Computed values

We ran r²SCAN on a (110)-oriented surface of tetragonal CuCd$_2$ZnS$_4$ (space group I$\bar{4}$2m, tetragonal) and found that its surface energy σ is 0.5 J/m2. When a (10$\bar{1}$0)-oriented surface of wurtzite boron phosphide (space group P6$_3$mc, hexagonal) is calculated with r²SCAN, the surface energy σ is 1.6 J/m2. When the (21-31) surface of ErMgAu (space group P-62m) is calculated with r²SCAN, the surface energy σ is 1.2 J/m2. When a (010)-oriented surface of triclinic Sc$_3$Ge$_6$SbTe$_{12}$ (space group P$\bar{1}$, triclinic) is calculated with r²SCAN+rVV10, the surface energy σ is 0.4 J/m2. When a (011)-oriented surface of orthorhombic CaYSc$_4$O$_8$ (space group Pmn2$_1$, orthorhombic) is calculated with r²SCAN, the surface energy σ is 1.3 J/m2. When the (121) surface of Sc4SiTe3 (space group P2/c) is calculated with r²SCAN, the surface energy σ is 0.5 J/m2. When the hexagonal NaNbTe₂(0001) surface (space group P6₃/mmc) is calculated with r²SCAN, the surface energy σ is 0.5 J/m2. When a (20$\bar{1}$)-oriented surface of monoclinic Tl$_3$CdICl$_4$ (space group C2/m, monoclinic) is calculated with r²SCAN+rVV10, the surface energy σ is 0.2 J/m2. We ran GGA-PBEsol on the (11-22) surface of Sc3Ti2Ge3 (space group P63/mcm) and found that its surface energy σ is 1.8 J/m2. We ran r²SCAN on a (0001)-oriented surface of hexagonal NaSiB (space group P6$_3$/mmc, hexagonal) and found that its surface energy σ is 0.8 J/m2. We ran r²SCAN+rVV10 on the (10-10) surface of 2H-SiC (space group P63mc) and found that its surface energy σ is 2.8 J/m2. Experimentally, SiC (hexagonal, P63mc) has a mean surface energy of 3 J/m². When a (010)-oriented surface of monoclinic Rh$_2$Si$_3$Te$_3$ (space group Pc, monoclinic) is calculated with r²SCAN+rVV10, the surface energy σ is 0.9 J/m2. We ran r²SCAN on a (010)-oriented surface of orthorhombic SrCu$_2$SnSe$_4$ (copper strontium tin selenide) (space group Ama2, orthorhombic) and found that its surface energy σ is 0.5 J/m2. When the (010) surface of NaSr4GaAs2Te3 (space group Cccm) is calculated with r²SCAN+rVV10, the surface energy σ is 0.4 J/m2. When a (10$\bar{1}$0)-oriented surface of hexagonal K$_7$AsTeS (space group P6$_3$mc, hexagonal) is calculated with r²SCAN+rVV10, the surface energy σ is 0.2 J/m2. We ran r²SCAN on the (10-2) surface of La3BiO3 (space group C2/m) and found that its surface energy σ is 0.7 J/m2.